Simulation summary

the gas-phase dissociative ionization e⁻ + HfI4 → HfI3 + I⁺ + 2 e⁻ by PBE0-D3(BJ)//ωB97X-D3(BJ) (remark: not checked against measurements; includes a large, rough spin-orbit shift) -> thermodynamic energy threshold E_thr at 0 K 14.09 eV
gas-phase dissociative electron attachment e⁻ + CHF=CH → CHF + CH⁻, parent molecule: 2-fluorovinyl radical by ωB97M-V//ωB97X-D3(BJ) (remark: not checked against measurements) -> thermodynamic energy threshold E_thr at 0 K 5.07 eV
the gas-phase dissociative ionization e⁻ + TiCpH3 → TiCpH2 + H⁺ + 2 e⁻ by ωB97M-V//ωB97X-D3(BJ) (remark: not checked against measurements; unsure, as CCSD(T) disagrees) -> thermodynamic energy threshold E_thr at 0 K 15.73 eV
EI fragmentation Ta(NH2)3 + e⁻ → [NH2]⁺ + Ta(NH2)2 + 2e⁻ (gas phase) by ωB97M-V//ωB97X-D3(BJ) (remark: not checked against measurements) -> thermodynamic energy threshold E_thr at 0 K 15.37 eV
gas-phase dissociative ionization e⁻ + MoCp2(OMe)2 → MoCp(OMe)2 + Cp⁺ + 2 e⁻ by PBE0-D3(BJ)//ωB97X-D3(BJ) (remark: not checked against measurements) -> thermodynamic energy threshold E_thr at 0 K 10.50 eV
gas-phase dissociative ionization e⁻ + Co(iPr-amd) → Co⁺ + iPr-amd + 2 e⁻, iPr-amd: N,N'-diisopropylacetamidinato by r2SCAN-D4//ωB97X-D3(BJ) (remark: not checked against measurements) -> thermodynamic energy threshold E_thr at 0 K 11.02 eV
electron-attachment-induced cleavage of vapor-phase InHFCl into neutral InHF and the atomic chlorine anion by CCSD(T)//ωB97X-D3(BJ) (remark: not checked against measurements) -> thermodynamic energy threshold E_thr at 0 K 0.38 eV
the gas-phase ion-pair formation e⁻ + InCl2(NEt2) → InCl(NEt2)⁺ + Cl⁻ + e⁻ by B2GP-PLYP-D3(BJ)//ωB97X-D3(BJ) (remark: not checked against measurements) -> thermodynamic energy threshold E_thr at 0 K 7.03 eV
gas-phase dissociative electron attachment e⁻ + VO(OiPr) → VO⁻ + OiPr by PBE0-D3(BJ)//ωB97X-D3(BJ) (remark: not checked against measurements) -> thermodynamic energy threshold E_thr at 0 K 2.87 eV
the gas-phase dissociative electron attachment e⁻ + GaMe2(OiPr) → GaMe2 + OiPr⁻ by ωB97M-V//ωB97X-D3(BJ) (remark: not checked against measurements) -> thermodynamic energy threshold E_thr at 0 K 2.39 eV
WO2⁺ + O + 2e⁻ channel in electron ionization of gaseous WO3 by PBE0-D3(BJ)//ωB97X-D3(BJ) (remark: not checked against measurements) -> thermodynamic energy threshold E_thr at 0 K 14.80 eV
gas-phase dissociative electron attachment e⁻ + TiMeF → TiMe + F⁻ by CCSD(T)//ωB97X-D3(BJ) (remark: not checked against measurements) -> thermodynamic energy threshold E_thr at 0 K 3.21 eV
gas-phase DEA reaction YOCl + e⁻ → YCl⁻ + O by r2SCAN-D4//ωB97X-D3(BJ) (remark: not checked against measurements) -> thermodynamic energy threshold E_thr at 0 K 6.11 eV
reaction IrH(PF3)4(g) + e⁻ → Ir(PF3)4⁺(g) + H⁻(g) + e⁻ by r2SCAN-D4//ωB97X-D3(BJ) (remark: not checked against measurements) -> thermodynamic energy threshold E_thr at 0 K 9.84 eV
reaction FeOCl2(g) + e⁻ → FeOCl⁺(g) + Cl⁻(g) + e⁻ by B2GP-PLYP-D3(BJ)//ωB97X-D3(BJ) (remark: not checked against measurements; spin-contaminated) -> thermodynamic energy threshold E_thr at 0 K 9.05 eV
electron-attachment-induced cleavage of vapor-phase AlFBr2 into neutral AlFBr and the atomic bromine anion by PBE0-D3(BJ)//ωB97X-D3(BJ) (remark: not checked against measurements) -> thermodynamic energy threshold E_thr at 0 K 0.87 eV
electron-induced heterolytic cleavage of gas-phase GaBr into the Ga cation and the Br anion by r2SCAN-D4//ωB97X-D3(BJ) (remark: not checked against measurements) -> thermodynamic energy threshold E_thr at 0 K 7.08 eV
gas-phase dissociative ionization e⁻ + Ir(PMe3) → Ir⁺ + PMe3 + 2 e⁻ by PBE0-D3(BJ)//ωB97X-D3(BJ) (remark: not checked against measurements; a ground state's spin is unsure) -> thermodynamic energy threshold E_thr at 0 K 11.59 eV
gas-phase dissociative electron attachment e⁻ + TaMeCl → TaMe⁻ + Cl by CCSD(T)//ωB97X-D3(BJ) (remark: not checked against measurements; a ground state's spin is unsure) -> thermodynamic energy threshold E_thr at 0 K 4.08 eV
the gas-phase dissociative ionization e⁻ + GaClBr2 → GaClBr + Br⁺ + 2 e⁻ by r2SCAN-D4//ωB97X-D3(BJ) (remark: not checked against measurements) -> thermodynamic energy threshold E_thr at 0 K 15.31 eV
gas-phase NbCl5⁺ production via e⁻ + NbCl5(AsH3) → NbCl5⁺ + AsH3 + 2e⁻ by B2GP-PLYP-D3(BJ)//ωB97X-D3(BJ) (remark: not checked against measurements) -> thermodynamic energy threshold E_thr at 0 K 10.74 eV
the gas-phase dissociative electron attachment e⁻ + SiH2Ph → SiH2 + Ph⁻ by r2SCAN-D4//ωB97X-D3(BJ) (remark: not checked against measurements) -> thermodynamic energy threshold E_thr at 0 K 2.55 eV
gas-phase LaCl2⁺ production via e⁻ + La(SiH3)Cl2 → LaCl2⁺ + SiH3 + 2e⁻ by r2SCAN-D4//ωB97X-D3(BJ) (remark: not checked against measurements) -> thermodynamic energy threshold E_thr at 0 K 8.12 eV
reaction ReOF2(g) + e⁻ → ReOF⁺(g) + F⁻(g) + e⁻ by B2GP-PLYP-D3(BJ)//ωB97X-D3(BJ) (remark: not checked against measurements) -> thermodynamic energy threshold E_thr at 0 K 11.35 eV
the gas-phase dissociative ionization e⁻ + nPrOH → CH3CH2CHOH⁺ + H + 2 e⁻, parent molecule: 1-propanol by CCSD(T)//ωB97X-D3(BJ) -> thermodynamic energy threshold E_thr at 0 K 10.57 eV
gas-phase dissociative electron attachment e⁻ + ScEtCl2 → ScEtCl⁻ + Cl by r2SCAN-D4//ωB97X-D3(BJ) (remark: not checked against measurements) -> thermodynamic energy threshold E_thr at 0 K 4.51 eV
gas-phase dissociative electron attachment e⁻ + Ta(NEtMe)3 → Ta(NEtMe)2⁻ + NEtMe by B2GP-PLYP-D3(BJ)//ωB97X-D3(BJ) (remark: not checked against measurements; a ground state's spin is unsure; spin-contaminated) -> thermodynamic energy threshold E_thr at 0 K 3.89 eV
the gas-phase dissociative electron attachment e⁻ + WH2F4 → WHF4⁻ + H by r2SCAN-D4//ωB97X-D3(BJ) (remark: not checked against measurements) -> thermodynamic energy threshold E_thr at 0 K 0.17 eV
the gas-phase ion-pair formation e⁻ + SiCl4(NHMe2) → SiCl4⁻ + HNMe2⁺ + e⁻ by PBE0-D3(BJ)//ωB97X-D3(BJ) (remark: not checked against measurements) -> thermodynamic energy threshold E_thr at 0 K 7.45 eV
gas-phase dissociative electron attachment e⁻ + InMe2(CF3) → InMe2 + CF3⁻ by PBE0-D3(BJ)//ωB97X-D3(BJ) (remark: not checked against measurements) -> thermodynamic energy threshold E_thr at 0 K 1.13 eV
electron-attachment-induced cleavage of vapor-phase GaBr2I into neutral GaBrI and the atomic bromine anion by PBE0-D3(BJ)//ωB97X-D3(BJ) (remark: not checked against measurements) -> thermodynamic energy threshold E_thr at 0 K 0.15 eV
CH2ClCHCl⁺ + H + 2e⁻ channel in electron ionization of gaseous CH2ClCH2Cl, parent molecule: 1,2-dichloroethane by B2GP-PLYP-D3(BJ)//ωB97X-D3(BJ) (remark: this method's mean absolute error is over its lab check's limit) -> thermodynamic energy threshold E_thr at 0 K 12.19 eV